- Sc7YN8 in Fm-3m, neutral N vacancy (V_N) (next to 5 Sc and 1 Y), 32-atom host supercell, chemical potentials taken from the elemental phases: PET-MAD-S 1.6 (machine-learned potential) defect formation energy 4.38 eV
- Al4InCuO8 in F-43m, neutral Cu-on-In antisite defect (Cu_In), 56-atom host supercell, chemical potentials taken from the elemental phases: GGA-PBEsol defect formation energy 1.37 eV
- Al3IrRu2Sc3 in P-62m, neutral Ru vacancy (V_Ru), 27-atom host supercell, chemical potentials taken from the elemental phases: PET-OMat-S (machine-learned potential) defect formation energy 1.21 eV
- Ga5Al2As4Sb3 in P1, neutral Sb-on-Al antisite (next to 3 As and 1 Sb), 42-atom cell, from the pure elements: MACE-MPA-0 (machine-learned potential) defect formation energy 1.45 eV
- In5Al3As8 in Cm, neutral As vacancy (site 3 of 8), 32-atom cell, from the pure elements: LDA (remark: doubtful: it includes the strain energy of another functional's geometry) defect formation energy 2.30 eV
- RbK3Ag2Sb2 in Pm, neutral Sb-on-Ag antisite, 32-atom cell, from the pure elements: GGA-PBEsol (remark: doubtful) defect formation energy 0.50 eV
- Zn2Ni9Sb in P4/mmm, neutral Ni vacancy (V_Ni) (site 2 of 4), 48-atom host supercell, chemical potentials taken from the elemental phases: SOGGA (remark: doubtful: it includes the strain energy of another functional's geometry) defect formation energy 1.63 eV
- ZrAgCsF6 in P312, neutral Ar interstitial defect (Ar_i), 27-atom host supercell, chemical potentials taken from the elemental phases: LDA (remark: doubtful: it includes the strain energy of another functional's geometry) defect formation energy -0.09 eV
- ordered Si0.5Ge0.5 in P1, neutral Ge vacancy (V_Ge) (site 2 of 7), Ge-rich environment, 28 atoms per supercell: SevenNet-l3i5 (machine-learned potential) (remark: doubtful: a label or description may not fit the structure that was computed) defect formation energy 2.01 eV
- SnSi5C6 in P-4m2, neutral C vacancy (V_C) (site 2 of 3), 48-atom host supercell, chemical potentials taken from the elemental phases: r²SCAN defect formation energy 4.70 eV
- Al3Zn4 in P63/m, neutral Al-on-Zn antisite defect (Al_Zn) (next to 3 Al and 9 Zn), Al-rich environment, 28 atoms per supercell: LDA (remark: doubtful: it includes the strain energy of another functional's geometry) defect formation energy 0.14 eV
- Ni7W in P-6m2, neutral W-on-Ni antisite defect (W_Ni) (site 3 of 3), W-rich environment, 24 atoms per supercell: HSE (remark: doubtful: it includes the strain energy of another functional's geometry) defect formation energy 0.66 eV